[r2SCAN+rVV10] MFM capacitor at 0 V (ferroelectric: Pca21 Hf0.5Zr0.5O2 (001), both electrodes: Si-terminated CoSi2 (001)), 8 cation planes thick, ordered alloy, fluorite-type CoSi2 strained to fit the film, abrupt single-domain model, polarization counted from cubic fluorite, with 1/2 O removed and 1/2 N added for each outermost cation at its top interface, polarized away from the top interface, at the interface that the polarization points away from (remark: not checked against measurements; the electrode is strained by up to 5.1%): areal density of contacts from the film's O to the electrode's Si = 3.8 per nm², shortest length of contacts from the film's O to the electrode's Si = 1.68 Å, mean length of contacts from the film's O to the electrode's Si = 1.68 Å, areal density of contacts from the film's N to the electrode's Si = 7.6 per nm², shortest length of contacts from the film's N to the electrode's Si = 1.78 Å, mean length of contacts from the film's N to the electrode's Si = 1.81 Å